{"compound": "SrAg2InSn", "space_group": "Imm2", "method": "r2SCAN meta-GGA", "mean Bader charge (Sr) [e]": 1.42, "mean Bader charge (Ag) [e]": -0.47, "mean Bader charge (In) [e]": 0.06, "mean Bader charge (Sn) [e]": -0.55}